We ran BEEF-vdW on half-Heusler ZrPtSn (+3% axial strain in the [001] direction) (remark: without LO-TO splitting) and found that its highest Γ-point phonon frequency is 181 1/cm.